Simulation summary

Calculations on the carbon–gallium complex (C<sub>N</sub>–Ga<sub>Al</sub>) in AlN (charge 0, spin 1/2, about C1 symmetry, nucleus: Al with 3 N at 1.88 to 1.91 Å and 1 C at 1.94 Å, 1.94 Å from the atom with the most spin) with PBEsol on HSE06 geometries yield a quadrupole coupling eQVzz/h of ²⁷Al of 4.46 MHz and a net spin on the atom (in its Voronoi cell) of 0.011 electrons.

Calculations on a chromium-for-aluminum substitution (Cr<sub>Al</sub>) in alpha-Al<sub>2</sub>O<sub>3</sub> [R-3c] (charge +2, spin 1/2, about C1 symmetry, nucleus: Al with 6 O at 1.84 to 1.95 Å, 3.3 Å from the atom with the most spin) with PBEsol on HSE06 geometries yield a quadrupole coupling eQVzz/h of ²⁷Al of 2.76 MHz and a net spin on the atom (in its Voronoi cell) of 0.004 electrons.